Simulation summary

| Crystal | Space group | Case | Theory | Result |
|---|---|---|---|---|
| Ni2 Pt2 V1 | C2/m, No. 12 | - | r²SCAN+rVV10 | average volume per atom 13 Å³ per atom |
| Hg3 Pt1 Sn8 | Pm-3m, No. 221 | same cell size and shape as Zn3PtSn8 | DFT (PBEsol) | theoretical energy gap 0.0 eV |